{"formula": "orthorhombic AuSn4(110) on rock-salt MgO(100), lattice match 2", "xc": "r²SCAN+rVV10 with HSE06 band edges", "remark": "this method failed a lab check: a barrier's change between two metals on one substrate", "electron barrier height [eV]": 3.49, "hole barrier height [eV]": 3.20}
{"formula": "Pb(111) contact to 1L antimonene", "xc": "r²SCAN+rVV10 with HSE06 band edges", "remark": "this method failed a lab check: a barrier's change between two contacts, against spectra", "electron barrier height [eV]": 0.660, "hole barrier height [eV]": 0.809}
{"formula": "D0a TaNi3(010) on zinc-blende AlSb(110)", "xc": "r²SCAN+rVV10 with HSE06 band edges", "remark": "this method failed a lab check: a barrier's change between two metals on one substrate", "electron barrier height [eV]": 1.07, "hole barrier height [eV]": 0.488}
{"formula": "Sb(01-12) contact to 1L MoS2", "xc": "r²SCAN+rVV10 with HSE06 band edges", "remark": "this method failed a lab check: a barrier's change between two contacts, against spectra", "electron barrier height [eV]": 0.307, "hole barrier height [eV]": 1.77}
{"formula": "cubic LuPd(100) on cubic CaO(100)", "xc": "r²SCAN+rVV10 with HSE06 band edges", "remark": "this method failed a lab check: a barrier's change between two metals on one substrate", "electron barrier height [eV]": 0.114, "hole barrier height [eV]": 5.20}
{"formula": "Fm-3m Au(100) on Cmce LaOS(201)", "xc": "r²SCAN+rVV10 with HSE06 band edges", "remark": "this method failed a lab check: a barrier's change between two metals on one substrate", "electron barrier height [eV]": 1.49, "hole barrier height [eV]": 1.02}
{"formula": "Al0.6Si0.4O1.03N0.44/4H-SiC gate stack", "xc": "r²SCAN with hybrid band edges", "remark": "a learned potential made the glass; this method failed a lab check: barrier for electrons", "electron injection barrier [eV]": 1.17}
{"formula": "hexagonal Pm(0001) on hexagonal BeO(11-20)", "xc": "r²SCAN+rVV10 with HSE06 band edges", "remark": "this method failed a lab check: a barrier's change between two metals on one substrate; 4f levels left out", "electron barrier height [eV]": 4.20, "hole barrier height [eV]": 5.39}
{"formula": "fcc Pt(110) on cubic La2Hf2O7(110)", "xc": "r²SCAN+rVV10 with HSE06 band edges", "remark": "this method failed a lab check: a barrier's change between two metals on one substrate", "electron barrier height [eV]": 2.83, "hole barrier height [eV]": 3.07}
{"formula": "ZrSi2/In2AsP(110) metal-semiconductor junction", "xc": "r²SCAN with HSE06 band edges", "remark": "this method failed a lab check: a barrier's change between two contacts on one III–V crystal; this method failed a lab check: a barrier's change between two nitrides or other such compounds on Si or Ge", "electron barrier height [eV]": 0.189, "hole barrier height [eV]": 0.562}
{"formula": "cubic YPt3(100) on cubic NaBr(100)", "xc": "r²SCAN+rVV10 with HSE06 band edges", "remark": "this method failed a lab check: a barrier's change between two metals on one substrate", "electron barrier height [eV]": 1.62, "hole barrier height [eV]": 3.72}
{"formula": "Sr2Ta2O7/4H-SiC gate stack", "xc": "r²SCAN with hybrid band edges", "remark": "a learned potential made the glass; this method failed a lab check: barrier for electrons", "electron injection barrier [eV]": 0.415}
{"formula": "TaN/CdSe(0001) metal-semiconductor junction", "xc": "r²SCAN with HSE06 band edges", "remark": "this method failed a lab check: a barrier's change between two contacts on one III–V crystal; this method failed a lab check: a barrier's change between two nitrides or other such compounds on Si or Ge", "electron barrier height [eV]": 0.136, "hole barrier height [eV]": 1.28}
{"formula": "MoN/Ge(111) metal-semiconductor junction", "xc": "r²SCAN with HSE06 band edges", "remark": "this method failed a lab check: a barrier's change between two nitrides or other such compounds on Si or Ge", "electron barrier height [eV]": 0.752, "hole barrier height [eV]": -0.0995}
{"formula": "cubic TbHg(100) on trigonal Er2O2Se(01-11)", "xc": "r²SCAN+rVV10 with HSE06 band edges", "remark": "this method failed a lab check: a barrier's change between two metals on one substrate; 4f levels left out", "electron barrier height [eV]": 0.450, "hole barrier height [eV]": 2.52}
{"formula": "hexagonal Zr(0001) on hexagonal AlN(0001)B, lattice match 4", "xc": "r²SCAN+rVV10 with HSE06 band edges", "remark": "this method failed a lab check: a barrier's change between two metals on one substrate", "electron barrier height [eV]": 1.31, "hole barrier height [eV]": 4.33}
{"formula": "tetragonal FePt(001) on rock-salt MgO(100)", "xc": "r²SCAN+rVV10 with HSE06 band edges", "remark": "this method failed a lab check: a barrier's change between two metals on one substrate", "electron barrier height [eV]": 4.20, "hole barrier height [eV]": 2.49}
{"formula": "rutile-structured TiO2(101)–Ni(001) interface", "experimental value": "Ni on TiO2 (rutile): Schottky barrier for electrons 1.1 eV (film, 298 K, effective barrier, thermally grown oxide on Ti, current-voltage)", "xc": "r²SCAN+rVV10 with HSE06 band edges", "electron barrier height [eV]": 0.623}
{"formula": "Fm-3m Ag(111) on P42/nmc ZrO2(100), fit 4", "xc": "r²SCAN+rVV10 with HSE06 band edges", "remark": "this method failed a lab check: a barrier's change between two metals on one substrate", "electron barrier height [eV]": 2.11, "hole barrier height [eV]": 3.58}
{"formula": "hexagonal Zr(0001) on hexagonal BN(0001)", "xc": "r²SCAN+rVV10 with HSE06 band edges", "remark": "this method failed a lab check: a barrier's change between two metals on one substrate", "electron barrier height [eV]": 1.96, "hole barrier height [eV]": 3.56}
{"formula": "Fm-3m Ac(111) on R-3m B6O(10-11), fit 2", "xc": "r²SCAN+rVV10 with HSE06 band edges", "remark": "this method failed a lab check: a barrier's change between two metals on one substrate", "electron barrier height [eV]": 1.13, "hole barrier height [eV]": 1.67}
{"formula": "Hf3Si2/BeTe(110) metal-semiconductor junction", "xc": "r²SCAN with HSE06 band edges", "remark": "this method failed a lab check: a barrier's change between two contacts on one III–V crystal; this method failed a lab check: a barrier's change between two nitrides or other such compounds on Si or Ge", "electron barrier height [eV]": 1.66, "hole barrier height [eV]": 0.745}
{"formula": "hexagonal Nb2GaC(0001) on orthorhombic MgSiN2(010)", "xc": "r²SCAN+rVV10 with HSE06 band edges", "remark": "this method failed a lab check: a barrier's change between two metals on one substrate", "electron barrier height [eV]": 2.55, "hole barrier height [eV]": 3.04}
{"formula": "ZnO(11−20)–Au(111) interface", "experimental value": "Au on ZnO: Schottky barrier for electrons 0.65 eV (300 K, n-type; average where reported values spread)", "xc": "r²SCAN+rVV10 with HSE06 band edges", "electron barrier height [eV]": 0.788}